DFT-PBEsol run on a 4-atom Mg cluster on bare β-Mo2N(001), lowest heaped or upright form (remark: the heaped form may be barely stable, or a saddle) finished: shortest Mg-Mg distance within the cluster = 3.04 Å, shortest distance to a surface N atom = 2.10 Å, net Bader charge on the cluster = 2.83 e, net Hirshfeld spin moment on the cluster = 0.0 μB, adhesion energy against the free cluster frozen in this shape (positive if bound) = 5.66 eV
rev-vdW-DF2 run on amorphous SiO₂ slab bearing 4.1 OH per square nanometer of surface, band of the Si-O stretch of OH bonded to Si (the 3rd highest in wavenumber of 3 such; 2 modes per cell) at the reacting site after the step O-SiHCl2* + H2O → O-SiHCl(OH)* + HCl (earlier: SiHCl3 binds at O-H and loses Cl as HCl), 1.5 nm² per periodic cell (remark: such values missed their lab check in r2SCAN+rVV10; one small patch, and a learned potential made the glass; the product may have lower forms) finished: harmonic wavenumber (intensity-weighted mean) = 893 cm-1
harmonic transition-state theory on r2SCAN+rVV10//rev-vdW-DF2 run on reaction Rh(MeCp)(chd)* → Rh(cyclo[C(CH2)CHCHCHCH])(chd)* + H* on Rh(111) precovered with 10.2 H per nm², 1.57 nm² cell, chd: 1,3-cyclohexadiene (remark: the same calculation in rev-vdW-DF2 missed its lab check on clean surfaces' barriers; the slab's lower magnetic state isn't used; may be too fast, as any rise to the separated fragments isn't counted) finished: log10 of the forward rate constant in s⁻¹ (200 °C) = 10.3, log10 of the forward rate constant in s⁻¹ (300 °C) = 10.7, log10 of the forward rate constant in s⁻¹ (400 °C) = 11.0
DFT (LDA) run on polar orthorhombic (Pca21) HfO2 with Y on 3.12% of the cation sites and V on 3.12% of the cation sites, stress-free, one quasi-random Hf30YVO64 cell, uniform polarization reversal with the polar and spacer layers swapping roles (remark: the same calculation in r2SCAN+rVV10 missed its lab check; another path to the same state is lower; real films switch at far lower fields) finished: intrinsic coercive field from the path's steepest slope (forward) = 18.5 MV/cm, intrinsic coercive field from the path's steepest slope (backward) = 19.4 MV/cm
HSE06 on r2SCAN geometries run on amorphous InGaZnO4 of low density (4.75 g/cm³), Zn atom (bonded to 4 O; 2.47 Å from the defect) at an O vacancy (charge +2; the missing O was bonded to 1 In and 3 Zn; nearest metals Zn at 2.0 Å, Zn at 2.5 Å, In at 2.5 Å, Zn at 2.9 Å and Zn at 3.2 Å) (remark: such values missed their lab check; a learned potential made the glass) finished: quadrupole coupling C_Q of ⁶⁷Zn = -42.6 MHz
HSE06+D3(BJ) run on S_O near the a-Al₂O₃/monolayer MoS₂ interface, 3.6 Å into the amorphous Al2O3 from interface 1, at a site bonded to 3 Al, Fermi level at the VBM of monolayer MoS2, against orthorhombic S8 and O2 molecules (remark: one site in one model; not converged with the cell's size; not checked against measurements) finished: formation energy (charge +1) = 3.34 eV
ωB97X-D3(BJ) run on the reactant complex of the gas-phase protolysis Sn(N(CH3)2)4 + N2H4 → Sn(N(CH3)2)3(NH2NH) + HN(CH3)2, singlet finished: H-N distance (bond that the reaction forms) = 2.17 Å, H-N Mayer bond order (bond that the reaction forms) = 0.02
r2SCAN-D4/SMD//B3LYP-D4 run on hydrolytic Si–N scission mediated by aqueous H₃PO₄ in a Si(NH₂)₃-NHSi(OH)₃ cluster representing silicon nitride, with 3 extra explicit water molecules and 1 M etchant, via an associative route other than the lowest route identified (remark: this method missed its lab check; ωB97M-V's Si-N barriers are far below those from measured etch rates) finished: Gibbs energy barrier at 25 °C (largest rise from the reactants or any minimum reached first) = 88.8 kJ/mol
DFT-PBEsol run on cubic TiN (space group Fm-3m), Cl adatom on the (100) surface, (501) vicinal without reconstruction, 10.5 Å wide terraces separated by steps running along [010], step-bound Cl with bonds to 1 edge Ti and 1 Ti at the bottom of the step, Cl–Cl spacing 8.4 Å along the step finished: height above the unrelaxed step edge = 0.45 Å, offset from the unrelaxed step edge towards the lower terrace = 2.21 Å, shortest Cl-Ti distance = 2.44 Å
DFT-r2SCAN run on amorphous Ga-Zn oxide (Ga:Zn = 1:5), O atom (bonded to 4 Zn; 3.89 Å from the defect) at interstitial H (charge -1; as a hydroxyl; nearest metals Ga at 2.4 Å, Zn at 2.6 Å, Zn at 2.7 Å, Zn at 2.8 Å and Zn at 2.8 Å) (remark: such values missed their lab check; a learned potential made the glass; metals trap two of the electrons, and in HSE06 such forms are almost never as stable as charge +1; includes a lasting rearrangement of the glass) finished: quadrupole coupling C_Q of ¹⁷O = -2.20 MHz, field-gradient asymmetry η = 0.41
r2SCAN+rVV10 in VASP run on HBr adsorbed on α-Al₂O₃(0001) fluorinated to 5.1 terminal (μ1) F and 5.1 bridging F per nm², undissociated, 0.73 molecules/nm² (remark: not checked against measurements) finished: adsorption energy (negative if bound) = -0.41 eV
HISS run on diamond cubic Si, defect pair of substitutional N and the C interstitial, spin-polarized, total moment 0 μB at charge state +1 and 1 μB at charge state 0 (remark: the carrier changes its orbital on the way; such barriers missed their lab check, and real ones can be far lower) finished: classical capture barrier from the configuration-coordinate curves (hole capture at charge 0) = 0.18 eV, Marcus capture barrier (hole capture at charge 0) = 0.16 eV
r2SCAN+rVV10 run on a-HfOF₂, reaction Hf(py)* + 4 F* → Hf vacancy + HfF4(py)(g) (py = pyridine) at a top Hf atom (originally bonded to 6 F), 1.39 nm² slab cell (remark: not checked against measurements; a state may be metastable; one site of one small amorphous model) finished: desorption energy of the etch product = 3.14 eV
DFT-HSE06 run on wurtzite GaN, defect pair of substitutional Ca on the Ga site and substitutional Fe on the Ga site, charge -1, spin 5/2, about Cs symmetry, nucleus: Ga with 4 N at 1.89 to 1.97 Å, 3.29 Å from the atom with the most spin, mean of 2 alike finished: quadrupole coupling eQVzz/h of ⁶⁹Ga = -11.4 MHz, field-gradient asymmetry η = 0.46, net spin on the atom (in its Voronoi cell) = 0.008 electrons, net s spin on the atom (in its PAW sphere) = 0.002 electrons, net p spin on the atom (in its PAW sphere) = 0.003 electrons, net d spin on the atom (in its PAW sphere) = 0.003 electrons
LAK ΔSCF on r2SCAN geometries run on amorphous indium gallium zinc oxide with an atomic ratio of In:Ga:Zn = 1:3:6, O atom (of a hydroxyl; neighbours Zn at 1.96 Å (which has 3 O), In at 2.12 Å (6 O); H at 0.984 Å; 0.98 Å from the defect) at interstitial H (charge -1; as a hydroxyl; nearest metals Zn at 2.3 Å, Zn at 2.3 Å, Zn at 2.6 Å, Zn at 2.7 Å and In at 2.8 Å) (remark: a learned potential made the glass; metals trap two of the electrons, and in HSE06 such forms are almost never as stable as charge +1; without the cell's charged background, about 0.2 eV higher per unit of positive charge) finished: core-level O 1s binding-energy shift (relative to its element's mean in the defect-free film) = 0.48 eV
r2SCAN-D4/SMD//B3LYP-D4 run on Si–N bond rupture upon H₃PO₄ attack on the silicon nitride model compound Si(NH₂)₂(OH)-NHSiH₃ in aqueous media, microsolvated by 4 extra waters, 1 mol/L etchant, associative route (remark: this method missed its lab check) finished: Gibbs energy of the reactant complex relative to the separated reactants (25 °C) = -10.8 kJ/mol, Gibbs energy of the first intermediate relative to the separated reactants (adduct, 25 °C) = -43.8 kJ/mol, Gibbs energy of the second transition state relative to the separated reactants (3 H transfers, 25 °C) = -38.7 kJ/mol, Gibbs energy of the second intermediate relative to the separated reactants (adduct, 25 °C) = -67.1 kJ/mol, Gibbs energy of the third transition state relative to the separated reactants (Si-O forms, 25 °C) = -35.3 kJ/mol, Gibbs energy of the third intermediate relative to the separated reactants (adduct, 25 °C) = -37.0 kJ/mol
r2SCAN + one-dimensional multiphonon theory with HSE06 coupling run on cubic BAs (space group F-43m), Fe on B's site, net spin 5 μB at charge 0 and 4 μB at charge -1 (remark: the spin is unsure; other routes probably dominate; depends on where the coupling is taken; such values missed their lab check badly, and real capture can be far faster) finished: direct multiphonon capture cross-section at 300 K (hole capture at charge -1) = 7.4e-24 cm²
DLPNO-CCSD(T)/CBS//B3LYP-D4 plus ωB97M-V/SMD solvation run on aqueous oxidation of the Si-Si bond of SiH3-SiH3 (a cluster model of silicon) by H2O2 with HCl, +3 explicit H2O, [preassociated etchant] = 1 M, stepwise oxidation (remark: this method missed its lab check; the vibrations don't confirm a saddle) finished: Gibbs energy of the first transition state relative to the separated reactants (Si-O forms, 25 °C) = 143.4 kJ/mol
LAK on r2SCAN+rVV10 geometries run on 2H-WS₂ (P63/mmc) substitutionally doped with iodine to 7.7×10²⁰ cm⁻³ (2.08% of the sulfur sites), bulk layered compound, periodic impurities in the neutral charge state, lattice vectors from r2SCAN+rVV10 before doping, SOC off (remark: not checked against measurements; its carriers are neither clearly free nor bound) finished: shift on doping of the lowest level into which the conduction band edge splits (majority spin) = -0.283 eV, spectral weight of the lowest level into which the conduction band edge splits (majority spin) = 28 %, shift on doping of the second-lowest level into which the conduction band edge splits (majority spin) = -0.055 eV, spectral weight of the second-lowest level into which the conduction band edge splits (majority spin) = 35 %, shift on doping of the third-lowest level into which the conduction band edge splits (majority spin) = 0.005 eV, spectral weight of the third-lowest level into which the conduction band edge splits (majority spin) = 27 %
DFT-HSE06 run on F interstitial in 2:3:1 (In:Ga:Zn) amorphous In-Ga-Zn oxide, EF at the CBM, referenced to ½F₂ (remark: a learned potential made the glass; not checked against measurements) finished: standard deviation over sites of the formation energy (charge -1) = 0.28 eV
PW6B95-D3(BJ)//ωB97X-D3(BJ) run on reactant complex of the gas-phase abstraction Cu(P(CH3)3)(acac) + OH → Cu(P(CH2)(CH3)2)(acac) + H2O, doublet; acac: acetylacetonate (remark: not checked against measurements) finished: enthalpy at 298 K relative to the separated reactants = -195.9 kJ/mol
r2SCAN+rVV10 run on β-Si₃N₄(0001) functionalized with NH₂ at 6.0/nm² and NH at 6.0/nm², band of the scissor of NH2 bonded to Si (one mode per cell) at the reacting site before the step N-H* + B2H6 → N-B2H5* + H2, 1.5 nm² per periodic cell (remark: such values missed their lab check in r2SCAN+rVV10) finished: harmonic wavenumber = 1528 cm-1, harmonic wavenumber with D in place of H = 1146 cm-1
r2SCAN+rVV10 run on clean (10-10) surface of AlN, reaction C3H8(g) → CH(CH3)2* + H* (dissociative adsorption; CH(CH3)2 goes to the Al atom and H to the N atom) at two top atoms that face each other across a trough (bare Al and bare N), A_cell = 1.23 nm² (remark: this method missed its lab check on barriers) finished: activation barrier (from the adsorbed state) = 0.57 eV, transition-state energy (relative to the separated reactants) = -0.05 eV, reverse barrier = 1.05 eV, overall barrier (largest rise from any state to a later one) = 0.57 eV
optB88-vdW//rev-vdW-DF2 run on SiH₂Cl₂ adsorbed on the Si-terminated Mo₃Si(110) surface pre-covered by 7.4 Br nm⁻², slab cell with a surface area of 1.35 nm² (remark: the same calculation in rev-vdW-DF2 missed its lab check on clean surfaces; an adsorbed state may be short-lived; it binds differently on the clean surface) finished: change in adsorption energy from the clean surface (positive if weaker) = 1.02 eV